First-principles data

Within r2SCAN+rVV10, a surface As atom (bonded to 2 Ga, and to O of the adsorbate; 0.2 Å above the adsorbate-free surface's top heavy atom) beside intact adsorbed RuO4 on GaAs(110) (clean surface) (coverage 0.74 per nm²) (remark: partly dissociated, with a bond stretched by over 18%; a bond of the surface opens) is found to have a shortest As-Ga bond distance of 2.45 Å, a max. As-Ga bond distance of 2.51 Å and an interatomic distance of the As-O bond (substrate to adsorbate) of 1.87 Å.